Simulation summary

| Compound | Symmetry | Theory | Result |
|---|---|---|---|
| C8H12NO5PS2 | P21/m | r²SCAN+rVV10 | hole eff. mass (a direction) 5.8 m0; hole effective mass along [010] 9.3 m0 |
| MnSiO3 | C2/c | r²SCAN+U | hole effective mass along [010] 15 m0; effective mass of holes at 17° to the a-axis 19 m0; effective mass of holes at 17° to the ab-plane normal 35 m0 |
| triclinic Mn3TiSb2(PO4)6 | P1 | r²SCAN+U | effective mass of holes in a direction inclined at 2° to [011] 1.2 m0; effective mass of holes in a direction inclined at 19° to [101] 11 m0; effective mass of holes in a direction inclined at 17° to [110] 24 m0 |
| hexagonal gold indium oxide (AuInO2) | P6_3/mmc | r2SCAN | hole effective mass mh* in the (001) plane 0.56 m0; hole effective mass along [001] 4.1 m0 |
| orthorhombic RuSeS | Fdd2 | r2SCAN | hole eff. mass (a direction) 0.60 m0; hole effective mass along [010] 1.5 m0; hole effective mass along [001] 1.8 m0 |
| tetradymite (Bi2Te2S) | - | r²SCAN+rVV10 | hole effective mass mh* in the (001) plane 0.28 m0; hole effective mass along [001] 0.28 m0 |
| monoclinic rubidium potassium cadmium bromide (RbKCdBr4) | P2_1/m | r²SCAN+rVV10 | hole effective mass along [010] 0.42 m0; m* of holes at 12° from the normal to (100) 16 m0; m* of holes at 12° from the c-axis 28 m0 |
| monoclinic cesium yttrium cadmium bromide (CsYCd2Br8) | C2/m | r²SCAN+rVV10 | m* of holes at 15° from the normal to (100) 1.2 m0; m* of holes at 15° from the c-axis 5.4 m0; hole effective mass along [010] 11 m0 |
| triclinic potassium mercury iron chloride (KHg2FeCl8) | P-1 | r²SCAN+U+rVV10 | effective mass of holes in a direction inclined at 18° to [111] 1.7 m0; effective mass of holes in a direction inclined at 12° to [1−11] 3.6 m0; effective mass of holes in a direction inclined at 21° to [10−1] 38 m0 |
| orthorhombic magnesium vanadium nitride (Mg2VN3) | Cmc2_1 | r2SCAN | hole effective mass along [001] 0.79 m0; hole effective mass along [010] 2.5 m0; hole eff. mass (a direction) 4.1 m0 |
| La2GeMoO8 | I-4 | r2SCAN | hole effective mass mh* in the (001) plane 5.5 m0; hole effective mass along [001] 5.9 m0 |
| triclinic potassium titanium chloride (KTi4Cl11) | P1 | r²SCAN+U | hole eff. mass (a direction) 1.0 m0 |
| monoclinic sodium lead rhenium chloride (Na2PbReCl8) | P2/m | r²SCAN+rVV10 | m*h (∥ [101]) 0.45 m0; hole effective mass along [010] 0.94 m0 |
| Ba3LaInO6 | R-3c | r2SCAN | hole effective mass mh* in the (001) plane 9.0 m0; hole effective mass along [001] 1.4 m0 |
| triclinic C17H13BrClNO | P-1 | r²SCAN+rVV10 | effective mass of holes at 2° to the a-axis 3.4 m0; mh* (2° from b) 7.1 m0 |
| C6H12CaO12Zn | C2/c | r²SCAN+rVV10 | effective mass of holes at 19° to the ab-plane normal 8.2 m0; hole effective mass along [010] 18 m0; effective mass of holes at 19° to the a-axis 47 m0 |